At the RPBE//r2SCAN+rVV10 level, the reaction O-H* + O-Ni(acac)* → (O)2Ni* + Hacac (later ligand exchange; following O-H* + Ni(acac)2 → O-Ni(acac)* + Hacac; the grafted Ni is bonded to one O, one OH and one Si of the surface) on OH-terminated amorphous SiO<sub>2</sub> (4.1 OH/nm²) (1.45 nm² cell) (remark: not checked against measurements; a structure isn't fully relaxed; one patch of a glass that a learned potential made) shows a ΔE<sub>rxn</sub> (separated products, best site found) of 1.62 eV.
According to r2SCAN, interstitial F in TiTaN2 in I41/amd (another low site, F next to 2 Ti and 1 Ta and 4 N, host N displaced off the lattice sites, 0.78 Å from the nearest ideal N site) (remark: the real crystal is probably full of vacancies, unlike this ideal one) has an energy quantum of the softest of the three localised fluorine vibrations with the host held fixed of 49 meV, a ħω_2 of F in the frozen host (ω<sub>1</sub> ≤ ω<sub>2</sub> ≤ ω<sub>3</sub>) of 51 meV and a ħω_max of the three F modes (fixed host) of 58 meV.
According to r2SCAN molecular dynamics, the recoil ejection of Ga from the surface of adsorbate-free GaN(10-10) (kick along the outward normal to the Ga atom, which has 3 Ga-N bonds to the surface and lies 0.26 Å below the highest atom, 0.99 nm² cell at 0 K, one trajectory after a recoil of 10.3 eV) has a largest force drawing Ga back toward the surface of 4.72 eV/Å, a displacement of Ga along the outward surface normal at the maximum restoring force of 0.87 angstrom, an ejection angle from the surface normal as the Ga clears the surface of 20 deg, a kinetic energy of the outgoing gallium atom transverse to the surface normal as it comes free of 0.13 eV, a kinetic energy in the slab upon escape of the gallium atom of 0.47 eV and a maximum displacement magnitude among slab atoms when the Ga recoil has just cleared the surface of 0.49 angstrom.
At the r2SCAN+rVV10 level, the band of the symmetric Al-O stretch of O bonded to three Al (mixed with the rock of CH3 bonded to Al; one mode per cell) at the reacting site after the step O-SiMe3* + AlMe3 → O-AlMe2* + SiMe4 (earlier: SiMe3(NMe2) binds at O-H and loses NMe2 as HNMe2) on hydroxyl-covered (0001) face of alpha-Al<sub>2</sub>O<sub>3</sub> with 15.3 bridged OH groups/nm² (1.4 nm² cell) (remark: such values missed their lab check in r2SCAN+rVV10; the product may have lower forms; less sure, as it couples to atoms that were held) shows a ν̃_harm of 618 cm⁻¹.